Simulation summary

Calculations on substitutional Fe on the Mn site in K6MnTe4 (space group P63mc, #186) (1-in-4 replacement) with DFT (LDA) yield a net magnetic moment of the simulation cell (spin only) of 19 μ_B and a maximum spin magnetic moment on a single atom of 4.048 μ_B. Calculations on substitutional Mo on the Ta site in tantalum pentoxide (Ta2O5) (space group Cmmm, #65) (dopant: Mo, 8.33%) with DFT-r2SCAN yield a net magnetic moment of the simulation cell (spin only) of 1 μ_B. Calculations on substitutional Si on the P site in LaCrP2O8 (space group P-3, #147) (1-in-6 replacement) with TASK yield a net magnetic moment of the simulation cell (spin only) of 7.995 μ_B and a maximum spin magnetic moment on a single atom of 2.796 μ_B. With DFT-PBEsol, we obtain for substitutional Cr on the Hf site in Th3P4-type hafnium(IV) nitride (1-in-12 replacement) a net magnetic moment of the simulation cell (spin only) of 2 μ_B and a maximum spin magnetic moment on a single atom of 1.762 μ_B. With DFT-PBEsol, we obtain for a neutral P vacancy (next to 1 Al, 2 Ga and 1 In) in In2GaAlP4 (space group Pc) (32-atom cell) (remark: doubtful) a net magnetic moment of the simulation cell (spin only) of 0.162 μ_B and a maximum spin magnetic moment on a single atom of 0.016 μ_B. Calculations on substitutional Fe on the Zn site in wurtzite zinc selenide (space group P63mc, #186) (dopant: Fe, 5.56%) with DFT-r2SCAN yield a net magnetic moment of the simulation cell (spin only) of 4 μ_B and a maximum spin magnetic moment on a single atom of 3.437 μ_B. With DFT-PBEsol, we obtain for a neutral In vacancy defect (site 3 of 5) in In5GaP5As (space group Pmm2, #25) (supercell size: 24 atoms) (remark: doubtful) a net magnetic moment of the simulation cell (spin only) of 0.001 μ_B and a maximum spin magnetic moment on a single atom of 0.000 μ_B. With PBEsol+SOC, we obtain for substitutional Mo on the Ti site in cubic strontium titanate (1-in-8 replacement) (remark: doubtful: the moment doesn't fit the electron count, so bands are partly filled on this k-mesh) a net magnetic moment of the simulation cell (spin only) of 1.323 μ_B, a maximum spin magnetic moment on a single atom of 0.680 μ_B and a maximum magnitude of the site-projected orbital moment of 0.053 μ_B.